Simulation summary

optB88-vdW//r2SCAN+rVV10 predicts that the reaction C8H11O2Si* + H2O → C8H12O3Si + H* at a full inhibitor layer of trimethoxy(phenyl)silane (bound by SiPh(OMe)3 + H* → SiC8H11O2* + CH4O; 2.5 per nm²) on amorphous HfO2 with 6.7 OH per nm² (1.19 nm² cell) (remark: r2SCAN+rVV10 missed its lab check on layers' densities and losses; a higher saddle may lie on the way; one patch of a glass that a learned potential made) has an activation barrier from the adsorbed state of 1.49 eV and a TS energy relative to separated reactants of 0.84 eV.

rev-vdW-DF2//r2SCAN+rVV10 gives the reaction OMe* + HfCl4 → Cl* + HfCl3(OMe) on α-cristobalite SiO₂(101) surface with 4.9 OCH₃ groups per nm² (1.63 nm² surface unit cell) (remark: r2SCAN+rVV10 missed its lab check on barriers) an activation barrier from the adsorbed state of 1.30 eV and a TS energy relative to separated reactants of 0.56 eV.

HSE06-D3(BJ)//r2SCAN+rVV10 predicts that the reaction Si-H* + MoOCl4 → Si-MoOCl3* + HCl on H-terminated Si(110) (one H per top-layer Si atom) (1.25 nm² surface unit cell) (remark: r2SCAN+rVV10 missed its lab check on barriers; a lower path may exist; a spin crossing wasn't calculated; an electron probably moves on adsorption; its electronic state is in doubt) has an activation barrier from the adsorbed state of 0.87 eV.

rev-vdW-DF2//r2SCAN+rVV10 gives the reaction Hf(MeCp)2Me2 → Hf(MeCp)Me2* + MeCp* (Hf(MeCp)2Me2 = dimethylbis(methylcyclopentadienyl)hafnium) on bare Cu(111) surface (1.48 nm² surface unit cell) (remark: r2SCAN+rVV10 missed its lab check on barriers; the saddle may be that of another motion) an activation barrier from the adsorbed state of 1.42 eV and a TS energy relative to separated reactants of 0.59 eV.

optB88-vdW//r2SCAN+rVV10 predicts that the reaction CH3S* + H2 → MeSH + H* at a full inhibitor layer of methanethiol (bound by MeSH → CH3S* + ½ H2; 8.1 per nm²) on bare W(110) (1.48 nm² cell) (remark: r2SCAN+rVV10 missed its lab check on layers' densities and losses; a higher saddle may lie on the way) has an activation barrier from the adsorbed state of 1.43 eV and a TS energy relative to separated reactants of 1.35 eV.

rev-vdW-DF2//r2SCAN+rVV10 gives the reaction Mo(PhEt)2 → C16H19Mo* + H* (by C-H scission; Mo(PhEt)2 = bis(ethylbenzene)molybdenum) on native oxide of tungsten, modeled as amorphous WO₃ with 4.1 OH per nm² (1.46 nm² surface unit cell) (remark: r2SCAN+rVV10 missed its lab check on barriers; a lower path may exist; an electron probably moves on adsorption; one patch of a glass that a learned potential made; the adsorbed molecule is an ion) an activation barrier from the adsorbed state of 3.30 eV.

rev-vdW-DF2//r2SCAN+rVV10 gives the reaction ZnEt2 → ZnEt* + Et* (ZnEt2 = diethylzinc) at a full inhibitor layer of aniline (bound by aniline → C6H6N* + ½ H2; 4.5 per nm²), less one molecule per cell, on bare TiN(100) (1.78 nm² cell) (remark: not checked against measurements; its electronic state is in doubt) an activation barrier from the adsorbed state of 0.69 eV.

rev-vdW-DF2//r2SCAN+rVV10 gives the reaction Hf(OiPr)4 → Hf(OiPr)3* + OiPr* (Hf(OiPr)4 = tetraisopropoxohafnium) on bare cubic TaN(100), distorted (1.54 nm² cell) (remark: r2SCAN+rVV10 missed its lab check on barriers; a structure isn't fully relaxed; its electronic state is in doubt; the ideal slab's distortion is peculiar to this cell) an activation barrier from the adsorbed state of 1.83 eV and a TS energy relative to separated reactants of -2.25 eV.